Computed values

compound, symmetry, functional, result
Mg3GeC2N6, C2/m, r2SCAN meta-GGA, avg. distance from C to its 2 NNs 1.233 Å; avg. distance from Ge to its 2 NNs 1.657 Å
Be4Si3CN8, C2, r2SCAN meta-GGA, avg. distance from C to its 2 NNs 1.540 Å; avg. distance from Si to its 2 NNs 1.707 Å